Calculated properties

formula  system  theory  remark  result
bare m-HfO2(-111) surface  Hf atom (bonded to 3 N and 5 C, and to 2 O of the surface) of intact adsorbed HfCp(NMe2)3, areal coverage of 0.76 per square nanometer  HSE06 ΔSCF on r²SCAN+rVV10 geometries  not checked against measurements; less sure for a transition metal in a compound  Hf 4f7/2 CLS (reference: Hf coordinated to 3 N and 5 C in a free CpHf(NMe2)3 molecule) 0.73 eV
(101)-oriented α-cristobalite SiO2 with a single-silanol surface concentration of 4.9 × 10¹⁴ cm⁻²  Hf atom (in C9H16HfN2; bonded to 2 N and 5 C, and to O of the surface) of the adsorbed product of the step O-Hf(C5H5)(NMe2)2* + H → O-Hf(C5H5)(NMe2)(NMeCH2)* + H2 (earlier: HfCp(NMe2)3 binds at O-H and loses NMe2 as HNMe2), areal coverage of 0.61 per square nanometer  r²SCAN ΔSCF on r²SCAN+rVV10 geometries  not checked against measurements; the product may have lower forms; less sure for a transition metal in a compound  Hf 4f7/2 CLS (reference: Hf coordinated to 3 N and 5 C in a free CpHf(NMe2)3 molecule) 0.73 eV; initial-state part of the Hf 4f7/2 shift (relative to Hf bonded to 3 N and 5 C in gaseous HfCp(NMe2)3) 1.34 eV; final-state (screening) part of the Hf 4f7/2 shift (relative to Hf bonded to 3 N and 5 C in gaseous HfCp(NMe2)3) -0.61 eV